DFT results

* N5Ta4 (No. 87), point defect F_{i}, most stable site, F next to 6 N and 3 Ta: r2SCAN QTAIM atomic charge q(F) -0.74 e, volume of the F atom's Bader basin 8.9 Å³